DFT results

Q: What does r²SCAN+rVV10 give for Ba6Au2NS (P2_1/c)?
A: The 5p-projected electron count per Ba site in the occupied bands is 6.0, the normalized first moment of the occupied Ba 5p projected density of states about EF is -14.04 eV, the 5d-projected electron count per Au site in the occupied bands is 9.8, the normalized first moment of the occupied Au 5d projected density of states about EF is -4.50 eV, the 2p-projected electron count per N site in the occupied bands is 4.8 and the normalized first moment of the occupied N 2p projected density of states about EF is -1.66 eV.

Q: What does r²SCAN give for MnPt2Cu6 (C2/m)?
A: The single-crystal elastic constant C46 is -0.9 GPa.